First-principles data

tetragonal CoAg2Cu (P4/mmm) | BEEF-vdW | density of states within about 0.2 eV of the Fermi level 0.726 states/eV per atom | shear modulus (Hill average) 37.18 GPa | Young's modulus (Hill average) 99.40 GPa | elastic constant C11 171.5 GPa | elastic constant C12 52.05 GPa | elastic constant C13 86.15 GPa